Simulation summary

According to r²SCAN+rVV10, monolayer H-terminated Ge(110) (one H per top Ge atom) after adsorbing 0.7 HCl molecules per nm² (A = 1.36 nm² per surface cell) (remark: a rebuilt layer, which a real surface needn't reach; from a provisional projection) has a mean ICOHP per H-Ge bond, added H with 1 Ge neighbors of -6.08 eV and a mean BO(H–Ge) by ICOBI, added H bonded to 1 Ge of 0.90.